Calculated properties

NaAuO2 in C2/m; r2SCAN meta-GGA; energy of formation -0.90 eV/atom